Computed values

With r²SCAN+rVV10, we obtain for RbInBr<sub>2</sub> (#123) an EFG tensor eigenvalue V<sub>zz</sub> for Rb of -0.015 ×10²¹ V/m², an asymmetry parameter η of the Rb EFG tensor of 0.00, an absolute value of the nuclear quadrupole coupling constant of rubidium of 0.048 MHz, a highest ν<sub>NQR</sub>(Rb) of 0.024 MHz, an EFG tensor eigenvalue V<sub>zz</sub> for In of -0.43 ×10²¹ V/m² and an asymmetry parameter η of the In EFG tensor of 0.00.

With r2SCAN, we obtain for YTaCo<sub>2</sub> (#123) an EFG tensor eigenvalue V<sub>zz</sub> for Co of -1.31 ×10²¹ V/m², an asymmetry parameter η of the Co EFG tensor of 0.00, an absolute value of the nuclear quadrupole coupling constant of cobalt of 13.3 MHz and a highest ν<sub>NQR</sub>(Co) of 2.86 MHz.

Calculations on GaHfTe (#129) with r2SCAN (remark: metallic, and in good metals electrons carry most of the heat) yield a Pugh's ratio B/G of 1.56, a P-wave velocity V<sub>P</sub> of 4.20 km s⁻¹, a transverse elastic wave velocity v<sub>t</sub> of 2.47 km s⁻¹, a mean sound speed of 2.74 km s⁻¹, a Debye temperature (Θ<sub>D</sub>) of 293 K and a minimal lattice thermal conductivity (k<sub>min</sub>) of 0.66 W/mK.

Calculations on Fe2Ni2Ga (R-3m) with r2SCAN yield a volume-specific absorption cross-section σ<sub>abs</sub>/V of a small sphere in H₂O (400–700 nm) of 19 μm²/μm³ and a volume-specific absorption cross-section σ<sub>abs</sub>/V of a small sphere in H₂O (700–1350 nm) of 6.5 μm²/μm³.

With r²SCAN+rVV10, we obtain for Fr<sub>4</sub>ZrSe<sub>4</sub> (#121) a m* of holes parallel to the (001) plane of 3.2 m_0 and a m<sub>h</sub>* along c of 1.8 m_0.

Calculations on BiAuO<sub>3</sub> (#57) with HSE06 yield a theoretical band gap E<sub>g</sub> of 1.9 eV.

With r²SCAN+rVV10 shifted to the HSE06 gap, we obtain for C<sub>18</sub>H<sub>30</sub>Cl<sub>2</sub>O<sub>2</sub>P<sub>2</sub>PtS<sub>2</sub> (#2) a refractive index at 589 nm for light polarized at 47° to a of 1.73, an index of refraction at 38° to the b-axis for a wavelength of 589 nm of 1.90 and a n(589 nm) nearly ⊥ ab of 1.98.

Calculations on MnInZrTe<sub>3</sub> (#63) with r²SCAN+rVV10 yield an electronic density of states at the Fermi level N(E<sub>F</sub>) of 0.39 per eV per atom.

With r2SCAN, we obtain for Sc<sub>10</sub>Ga<sub>3</sub>Ge<sub>3</sub> (#189) an absolute value of the nuclear quadrupole coupling constant of germanium of 40.9 MHz and a highest ν<sub>NQR</sub>(Ge) of 6.82 MHz.

Calculations on C<sub>14</sub>H<sub>13</sub>Ag<sub>2</sub>NO<sub>5</sub>P<sub>2</sub> (#2) with r²SCAN+rVV10 shifted to the HSE06 gap yield a photon energy at which the direct absorption coefficient reaches 1 μm⁻¹ of 4.20 eV, a theoretical absorption onset energy minus bandgap of 0.07 eV, a photon energy at which the direct absorption coefficient reaches 10 μm⁻¹ of 5.13 eV, a 589 nm absorption coefficient due to k-conserving transitions of 0.00 per μm and an ideal solar cell efficiency for a 0.5 μm thick absorber with direct absorption only of 0.0 %.

Calculations on Rb<sub>3</sub>NaAu<sub>2</sub>P<sub>2</sub> (#6) with r²SCAN+rVV10 yield a conduction-band density-of-states effective mass of 0.43 m_0, a CB effective density of states at 300 K of 7.1e+18 cm⁻³, a gap to the next-higher conduction band of 0.64 eV, a hole mass of 2.7 m_0, a hole DOS effective mass of 4.0 m_0 and an effective density of states in the valence band at 300 K of 2e+20 cm⁻³.

With r²SCAN + spin-orbit coupling, we obtain for Rb<sub>2</sub>ScF<sub>5</sub> (#12) a VB spin splitting of 0.00 meV, a valence-band linear Rashba/Dresselhaus spin-splitting coefficient of 0.00 eV Å, a spin splitting of the conduction band of 0.00 meV and a CB spin-splitting coefficient α of 0.00 eV Å.

Calculations on SrPtAl (#57) with r2SCAN yield an average Sr Bader charge of 1.31 e, an average Pt Bader charge of -2.82 e and an average Al Bader charge of 1.50 e.

With r²SCAN+rVV10, we obtain for C<sub>12</sub>H<sub>12</sub>N<sub>2</sub>O<sub>2</sub>S<sub>2</sub> (#2) an electron effective mass m<sub>e</sub>* (20° off the b-axis) of 19 m_0 and a conduction-band effective mass at 9° from [1−1−1] of 25 m_0.

With r2SCAN, we obtain for CeBiPuO<sub>2</sub> (#107) a saturation magnetization of 0.63 T and a DOS spin polarization at E<sub>F</sub> of 79 %.

Calculations on Co<sub>2</sub>CrAl (#225) with r2SCAN yield a reflectivity at 450 nm of 62 %, a reflectivity at 550 nm of 54 %, a reflectivity at 633 nm of 48 % and a reflectivity at 650 nm of 48 %.

Calculations on Sr<sub>2</sub>MgPt<sub>4</sub>Al<sub>3</sub> (#115) with r2SCAN yield a Pt 5d electron count per atom (filled states) of 9.2, a normalized first moment of the occupied Pt 5d projected density of states about E<sub>F</sub> of -3.61 eV, an Al 3p electron count per atom (filled states) of 2.3 and a normalized first moment of the occupied Al 3p projected density of states about E<sub>F</sub> of -3.28 eV.

With r2SCAN, we obtain for La<sub>2</sub>CoCu (#123) an EFG tensor eigenvalue V<sub>zz</sub> for La of -1.35 ×10²¹ V/m², an asymmetry parameter η of the La EFG tensor of 0.00, an absolute value of the nuclear quadrupole coupling constant of lanthanum of 6.71 MHz, a highest ν<sub>NQR</sub>(La) of 1.44 MHz, an EFG tensor eigenvalue V<sub>zz</sub> for Co of -0.40 ×10²¹ V/m² and an asymmetry parameter η of the Co EFG tensor of 0.00.

Calculations on Sr<sub>3</sub>VBr<sub>8</sub> (#21) with r²SCAN+U+rVV10 yield a magnetization M of 0.2 μB per atom.

With r2SCAN, we obtain for EuPt<sub>4</sub>In (#216) an E<sub>form</sub> of -0.8 eV atom⁻¹.

Calculations on BaGeV<sub>2</sub>O<sub>8</sub> (#147) with r²SCAN shifted to the HSE06 gap yield a refractive index extrapolated to infinite wavelength of 1.96, an ε<sub>∞</sub> of 3.85, an optical constant n at 589 nm of 2.01, a birefringence Δn at long wavelengths of 0.040, a birefringence at a wavelength of 589 nm of 0.041 and an Abbe coefficient of 28.

Calculations on InAlF<sub>4</sub> (#12) with r²SCAN+rVV10 yield an In 5s electron count per atom (filled states) of 1.6, an occupied In 5s band center relative to the valence band maximum of -2.61 eV, an In 5p electron count per atom (filled states) of 0.6, an occupied In 5p band center relative to the valence band maximum of -4.26 eV, an Al 3p electron count per atom (filled states) of 0.5 and an occupied Al 3p band center relative to the valence band maximum of -7.67 eV.

Calculations on LaMg<sub>3</sub> (#194) with r2SCAN yield an ε″ (interband, 3 eV) of 7.6 and an ε″ (interband, 5 eV) of 5.5.

Calculations on Rb<sub>5</sub>SbO<sub>5</sub> (#5) with r²SCAN shifted to the HSE06 gap yield a refractive index extrapolated to infinite wavelength of 1.72, an ε<sub>∞</sub> of 2.96, an optical constant n at 589 nm of 1.76, a birefringence Δn at long wavelengths of 0.086, a birefringence at a wavelength of 589 nm of 0.106 and an Abbe coefficient of 22.